Calculated properties

CdIn4I6 [P4/mnc] | r2SCAN + spin-orbit coupling | r2SCAN Eg w/ SOC 1.58 eV
ZnIn2Te2S2 [C2] | r2SCAN + spin-orbit coupling | r2SCAN Eg w/ SOC 1.04 eV